LDA predicts that WC-type MoN (remark: doubtful: it includes the strain energy of another functional's geometry) has a formation enthalpy of -0.95 eV atom⁻¹. Experimentally, MoN (phase not stated) has a formation enthalpy of -70 kJ/mol. LDA gives Co3NiAg4Cu8 (space group P3m1) (remark: doubtful: it includes the strain energy of another functional's geometry) a formation enthalpy of 0.29 eV atom⁻¹. vdW-DF-C09 gives the neutral point defect V_Cd (site 1 of 2) in ordered Cd0.5Zn0.5S0.75Se0.25 (space group P3m1) (32-atom cell, μi = μi(pure element)) (remark: doubtful: it includes the strain energy of another functional's geometry) a ΔEf of 3.66 eV. LDA predicts that Ga3BP4 (space group P-43m) has a hole effective mass (harmonic mean over directions) of 0.320 m_0. MACE-MPA-0 (machine-learned potential) gives CuAu-ordered GaAs0.5P0.5 an atomic volume of 22.2 Å³ per atom. optB88-vdW predicts that NaLiCu2Se2 (space group P4mm) has a formation enthalpy of -0.67 eV atom⁻¹. PBE predicts that Ga2Al2P3As (space group R3m) has a cell length a of 3.934 angstrom, a c-axis length of 38.54 angstrom, a mass density of 3.483 g/cm^3, a ⟨dNN⟩ of 2.393 angstrom and a minimum distance between any two atoms of 2.380 angstrom. r²SCAN predicts that a (11-20) slab of ordered MgS0.5Se0.5 (space group R3m) (14.2 Å slab) has an electron affinity χ of 2.89 eV.